Simulation summary

formula; symmetry; theory; result
tetragonal LiBaAgS2; #129; DFT-HSE06; magnetization M 0.00 μB/atom
tetragonal Cs2AgBiF6; #87; r²SCAN+rVV10; magnetization M 0.00 μB/atom
tetragonal Ni5Be3BiTe; #129; r²SCAN+rVV10; E_f -0.27 eV/atom
monoclinic NaSr3TaAs4; #5; DFT-PBE; magnetization M 0.00 μB/atom
Th2N2Po; I4/mmm; r²SCAN+rVV10; mean atomic volume 22.5 Å³ per atom
tetragonal PbCrO4; #141; DFT-PBE; magnetization M 0.00 μB/atom
LiSn2P2; R-3m; rev-vdW-DF2; E_f -0.26 eV/atom
cubic CaUSn6; #225; DFT-PBE; E_f -0.27 eV/atom
tetragonal CsLi3Mn4Sb4; #107; r²SCAN+rVV10; "theoretical density 4.88 g cm⁻³; cohesive energy of the solid 3.04 eV/atom"
tetragonal La2Cr3Au9; #115; DFT-PBE; mean atomic volume 19.8 Å³ per atom
WBS; P-3m1; r²SCAN+rVV10; mean atomic volume 13.3 Å³ per atom
tetragonal BaGe2P2; #105; DFT-PBE; E_f -0.54 eV/atom